Simulation summary

r2SCAN+rVV10 run on tetragonal P42/nmc Hf₀.₅Zr₀.₅O₂ with Si substituting 6.25% of the cations, -2% biaxial strain relative to the polar phase's (001) plane, lowest-energy orientation for this phase, one Hf₁₅Zr₁₅Si₂O₆₄ SQS cell (remark: not checked against measurements; the tetragonal cell is distorted, and is tetragonal only on average) finished: shortest axis of the pseudocubic unit cell = 4.922 Å, intermediate pseudocubic lattice parameter = 5.188 Å, length of the longest pseudocubic cell edge = 5.232 Å
r2SCAN+rVV10 run on monoclinic (P21/c) ZrO2 with Y on 12.5% of the cation sites and compensating vacancies on 3.12% of the O sites, with the dopants clustered on neighbouring sites, Zr₂₈Y₄O₆₂ supercell, zero stress finished: shortest axis of the pseudocubic unit cell = 5.191 Å, intermediate pseudocubic lattice parameter = 5.226 Å, length of the longest pseudocubic cell edge = 5.347 Å
LDA run on antipolar orthorhombic (Pbca) HfO2 with Y on 6.25% of the cation sites and compensating vacancies on 1.56% of the O sites, with the dopants filling adjacent cation planes in turn, normal to the polar phase's b axis, stress-free, Hf30Y2O63 cell finished: shortest axis of the pseudocubic unit cell = 4.965 Å, intermediate pseudocubic lattice parameter = 5.026 Å, length of the longest pseudocubic cell edge = 5.190 Å
r2SCAN+rVV10 run on non-polar orthorhombic (Pbcn) HfO2 with In on 6.25% of the cation sites and compensating vacancies on 1.56% of the O sites, stress-free, one quasi-random Hf30In2O63 cell (remark: not checked against measurements) finished: shortest axis of the pseudocubic unit cell = 4.919 Å, intermediate pseudocubic lattice parameter = 5.209 Å, length of the longest pseudocubic cell edge = 5.693 Å
r2SCAN+rVV10 run on P21/c-phase ZrO₂ with 3.12% of the cation sites taken by Gd and 1.56% of the anion sites taken by F, 0 GPa, Zr₃₁GdO₆₃F quasirandom supercell, single configuration (remark: not checked against measurements) finished: shortest axis of the pseudocubic unit cell = 5.143 Å, intermediate pseudocubic lattice parameter = 5.240 Å, length of the longest pseudocubic cell edge = 5.302 Å
LDA run on antipolar orthorhombic (Pbca) HfO2 with La on 6.25% of the cation sites and compensating vacancies on 1.56% of the O sites, with the dopants filling adjacent cation planes in turn, normal to the polar phase's c axis, Hf₃₀La₂O₆₃ supercell, zero stress (remark: not checked against measurements) finished: shortest axis of the pseudocubic unit cell = 4.984 Å, intermediate pseudocubic lattice parameter = 5.036 Å, length of the longest pseudocubic cell edge = 5.196 Å
LDA run on monoclinic HfO₂, space group P21/c, doped with magnesium (3.12% of cation sites) and containing 1.56% compensating oxygen vacancies, 0% biaxial strain relative to the polar phase's (001) plane, lowest-energy orientation for this phase, one Hf₃₁MgO₆₃ SQS cell (remark: not checked against measurements) finished: shortest axis of the pseudocubic unit cell = 4.975 Å, intermediate pseudocubic lattice parameter = 5.174 Å, length of the longest pseudocubic cell edge = 5.213 Å
HSE run on monoclinic (P21/c) ZrO₂ with La on 6.25% and Y on 6.25% of cation sites and compensating vacancies on 3.12% of O sites, 0 GPa, Zr₂₈La₂Y₂O₆₂ quasirandom supercell, single configuration (remark: not checked against measurements) finished: shortest axis of the pseudocubic unit cell = 5.199 Å, intermediate pseudocubic lattice parameter = 5.239 Å, length of the longest pseudocubic cell edge = 5.338 Å
r2SCAN+rVV10 run on monoclinic ZrO₂, space group P21/c, doped with gadolinium (6.25% of cation sites) and containing 1.56% compensating oxygen vacancies, -3% biaxial strain relative to the polar phase's (001) plane, lowest-energy orientation for this phase, one Zr₃₀Gd₂O₆₃ SQS cell (remark: not checked against measurements; the monoclinic phase is strongly distorted) finished: shortest axis of the pseudocubic unit cell = 4.935 Å, intermediate pseudocubic lattice parameter = 5.118 Å, length of the longest pseudocubic cell edge = 5.467 Å
r2SCAN+rVV10 run on monoclinic polymorph of Hf₀.₅Zr₀.₅O₂ (space group P21/c), -3% biaxial strain relative to the polar phase's (011) plane, lowest-energy orientation for this phase, one Hf₁₆Zr₁₆O₆₄ SQS cell (remark: not checked against measurements) finished: shortest axis of the pseudocubic unit cell = 5.093 Å, intermediate pseudocubic lattice parameter = 5.155 Å, length of the longest pseudocubic cell edge = 5.386 Å
GGA-PBEsol run on P21/c-phase ZrO₂ with 6.25% of the cation sites taken by Sc and 3.12% of the anion sites taken by F, 0 GPa, Zr₃₀Sc₂O₆₂F₂ quasirandom supercell, single configuration (remark: not checked against measurements) finished: shortest axis of the pseudocubic unit cell = 5.132 Å, intermediate pseudocubic lattice parameter = 5.200 Å, length of the longest pseudocubic cell edge = 5.300 Å
LDA run on cation–anion co-doped tetragonal Hf₀.₅Zr₀.₅O₂ (P42/nmc) with La on 3.12% of cation sites and F on 1.56% of anion sites, 0 GPa, Zr₁₆Hf₁₅LaO₆₃F quasirandom supercell, single configuration (remark: not checked against measurements) finished: shortest axis of the pseudocubic unit cell = 5.038 Å, intermediate pseudocubic lattice parameter = 5.044 Å, length of the longest pseudocubic cell edge = 5.124 Å
r2SCAN+rVV10 run on tetragonal P42/nmc Hf₀.₅Zr₀.₅O₂ with Si substituting 18.8% of the cations, 0 GPa, Hf₁₃Zr₁₃Si₆O₆₄ quasirandom supercell, single configuration (remark: not checked against measurements; the tetragonal cell is distorted, and is tetragonal only on average) finished: shortest axis of the pseudocubic unit cell = 4.971 Å, intermediate pseudocubic lattice parameter = 5.015 Å, length of the longest pseudocubic cell edge = 5.241 Å
LDA run on antipolar orthorhombic (Pbca) ZrO2 with Y on 6.25% of the cation sites, Ce on 3.12% of the cation sites and compensating vacancies on 1.56% of the O sites, stress-free, one quasi-random Zr29Y2CeO63 cell finished: shortest axis of the pseudocubic unit cell = 5.024 Å, intermediate pseudocubic lattice parameter = 5.078 Å, length of the longest pseudocubic cell edge = 5.224 Å
r²SCAN run on monoclinic (P21/c) HfO₂ with La on 3.12% and Gd on 3.12% of cation sites and compensating vacancies on 1.56% of O sites, 0 GPa, Hf₃₀LaGdO₆₃ quasirandom supercell, single configuration (remark: not checked against measurements) finished: shortest axis of the pseudocubic unit cell = 5.138 Å, intermediate pseudocubic lattice parameter = 5.213 Å, length of the longest pseudocubic cell edge = 5.316 Å
r²SCAN run on antipolar Pbca ZrO₂ co-doped with 3.12% Ga on the cation sublattice and 1.56% F on the anion sublattice, 0 GPa, Zr₃₁GaO₆₃F quasirandom supercell, single configuration (remark: not checked against measurements) finished: shortest axis of the pseudocubic unit cell = 5.041 Å, intermediate pseudocubic lattice parameter = 5.096 Å, length of the longest pseudocubic cell edge = 5.264 Å
LDA run on monoclinic (P21/c) ZrO2 with Y on 6.25% of the cation sites and compensating vacancies on 1.56% of the O sites, clamped to the polar phase's (111) plane at +2% biaxial strain, in its own lowest orientation, one quasi-random Zr30Y2O63 cell (remark: not checked against measurements) finished: shortest axis of the pseudocubic unit cell = 4.951 Å, intermediate pseudocubic lattice parameter = 5.092 Å, length of the longest pseudocubic cell edge = 5.304 Å
LDA run on barium-doped tetragonal HfO₂ (space group P42/nmc) with Ba on 3.12% of its cation sites and compensating vacancies on 1.56% of its O sites, -1% biaxial strain relative to the polar phase's (001) plane, lowest-energy orientation for this phase, one Hf₃₁BaO₆₃ SQS cell (remark: not checked against measurements; the tetragonal cell is distorted, and is tetragonal only on average) finished: shortest axis of the pseudocubic unit cell = 4.929 Å, intermediate pseudocubic lattice parameter = 5.083 Å, length of the longest pseudocubic cell edge = 5.150 Å
r²SCAN run on monoclinic (P21/c) Hf0.5Zr0.5O2 with Y on 12.5% of the cation sites, Ti on 6.25% of the cation sites and compensating vacancies on 3.12% of the O sites, stress-free, one quasi-random Hf13Zr13Y4Ti2O62 cell (remark: not checked against measurements) finished: shortest axis of the pseudocubic unit cell = 5.178 Å, intermediate pseudocubic lattice parameter = 5.225 Å, length of the longest pseudocubic cell edge = 5.309 Å
r²SCAN run on antipolar Pbca ZrO₂ co-doped with 6.25% Al on the cation sublattice and 3.12% F on the anion sublattice, 0 GPa, Zr₃₀Al₂O₆₂F₂ quasirandom supercell, single configuration (remark: not checked against measurements) finished: shortest axis of the pseudocubic unit cell = 5.034 Å, intermediate pseudocubic lattice parameter = 5.088 Å, length of the longest pseudocubic cell edge = 5.234 Å
r²SCAN run on 12.5 cat% Al-doped t-HfO₂ (P42/nmc) with charge-compensating vacancies on 3.12% of the oxygen sites and dopants filling, one after another, neighboring cation layers normal to the polar-phase b axis, Hf₂₈Al₄O₆₂ supercell, zero stress (remark: not checked against measurements) finished: shortest axis of the pseudocubic unit cell = 5.014 Å, intermediate pseudocubic lattice parameter = 5.057 Å, length of the longest pseudocubic cell edge = 5.124 Å
r2SCAN+rVV10 run on (La, Y)-codoped Hf₀.₅Zr₀.₅O₂ in the antipolar Pbca structure (6.25% and 6.25% cation substitution, respectively, with compensating vacancies at 3.12% of O sites), 0 GPa, Hf₁₄Zr₁₄La₂Y₂O₆₂ quasirandom supercell, single configuration (remark: not checked against measurements) finished: shortest axis of the pseudocubic unit cell = 5.067 Å, intermediate pseudocubic lattice parameter = 5.146 Å, length of the longest pseudocubic cell edge = 5.272 Å
r²SCAN run on ferroelectric orthorhombic (Pca2_1) HfO₂ with 1.56% uncompensated oxygen vacancies (per O site), pseudomorphic to the polar phase's (111) plane biaxially strained by +2%, adopting its own minimum-energy orientation, Hf₃₂O₆₃ cell (remark: not checked against measurements) finished: shortest axis of the pseudocubic unit cell = 5.073 Å, intermediate pseudocubic lattice parameter = 5.084 Å, length of the longest pseudocubic cell edge = 5.292 Å
HSE run on t-Hf₀.₇₅Zr₀.₂₅O₂ (space group P42/nmc) with uncompensated vacancies on 6.25% of the O sublattice, 0 GPa, Hf₂₄Zr₈O₆₀ quasirandom supercell, single configuration (remark: not checked against measurements) finished: shortest axis of the pseudocubic unit cell = 5.063 Å, intermediate pseudocubic lattice parameter = 5.064 Å, length of the longest pseudocubic cell edge = 5.168 Å
GGA-PBEsol run on antipolar orthorhombic (Pbca) HfO2 with La on 18.8% of the cation sites and compensating vacancies on 4.69% of the O sites, stress-free, one quasi-random Hf26La6O61 cell (remark: not checked against measurements; the antipolar phase is strongly distorted) finished: shortest axis of the pseudocubic unit cell = 5.118 Å, intermediate pseudocubic lattice parameter = 5.156 Å, length of the longest pseudocubic cell edge = 5.282 Å
HSE run on monoclinic (P21/c) ZrO2 with La on 6.25% of the cation sites and compensating vacancies on 1.56% of the O sites, with the dopants filling adjacent cation planes in turn, normal to the polar phase's b axis, stress-free, Zr30La2O63 cell (remark: not checked against measurements) finished: shortest axis of the pseudocubic unit cell = 5.179 Å, intermediate pseudocubic lattice parameter = 5.232 Å, length of the longest pseudocubic cell edge = 5.342 Å
GGA-PBEsol run on antipolar orthorhombic (Pbca) HfO2 with Ca on 3.12% of the cation sites and compensating vacancies on 1.56% of the O sites, stress-free, one quasi-random Hf31CaO63 cell (remark: not checked against measurements) finished: shortest axis of the pseudocubic unit cell = 4.995 Å, intermediate pseudocubic lattice parameter = 5.067 Å, length of the longest pseudocubic cell edge = 5.224 Å
GGA-PBEsol run on tetragonal (P42/nmc) HfO2 with Sr on 6.25% of the cation sites and compensating vacancies on 3.12% of the O sites, with the dopants filling adjacent cation planes in turn, normal to the polar phase's c axis, stress-free, Hf30Sr2O62 cell (remark: not checked against measurements; the tetragonal cell is distorted, and is tetragonal only on average) finished: shortest axis of the pseudocubic unit cell = 5.094 Å, intermediate pseudocubic lattice parameter = 5.106 Å, length of the longest pseudocubic cell edge = 5.142 Å
LDA run on tetragonal (P42/nmc) Hf0.5Zr0.5O2 with La on 18.8% of the cation sites and compensating vacancies on 4.69% of the O sites, stress-free, one quasi-random Hf13Zr13La6O61 cell (remark: not checked against measurements; the tetragonal cell is distorted, and is tetragonal only on average; nearer to cubic than to tetragonal) finished: shortest axis of the pseudocubic unit cell = 5.127 Å, intermediate pseudocubic lattice parameter = 5.140 Å, length of the longest pseudocubic cell edge = 5.150 Å
GGA-PBEsol run on cation–anion co-doped tetragonal ZrO₂ (P42/nmc) with La on 6.25% of cation sites and F on 3.12% of anion sites, 0 GPa, Zr₃₀La₂O₆₂F₂ quasirandom supercell, single configuration (remark: not checked against measurements) finished: shortest axis of the pseudocubic unit cell = 5.106 Å, intermediate pseudocubic lattice parameter = 5.124 Å, length of the longest pseudocubic cell edge = 5.212 Å
r2SCAN+rVV10 run on Hf₀.₅Zr₀.₅O₂, tetragonal, S.G. P42/nmc, cation sites 3.12% La and 3.12% Ta, 0 GPa, Hf₁₅Zr₁₅LaTaO₆₄ quasirandom supercell, single configuration (remark: not checked against measurements) finished: shortest axis of the pseudocubic unit cell = 5.080 Å, intermediate pseudocubic lattice parameter = 5.084 Å, length of the longest pseudocubic cell edge = 5.211 Å
r2SCAN+rVV10 run on Hf₀.₅Zr₀.₅O₂ (Pbcn, SG 60) with manganese at 3.12% of cation sites, charge neutrality being kept by oxygen vacancies at 1.56% of oxygen sites, 0 GPa, Zr₁₆Hf₁₅MnO₆₃ quasirandom supercell, single configuration (remark: not checked against measurements) finished: shortest axis of the pseudocubic unit cell = 4.972 Å, intermediate pseudocubic lattice parameter = 5.196 Å, length of the longest pseudocubic cell edge = 5.649 Å